Calculated properties

crystal & space group & case & functional & magnetic moment [μB per atom] \\
\hline
FeNi2S4 & C2/m & on the lattice of FeNi2Se4 & r2SCAN & 0.86 \\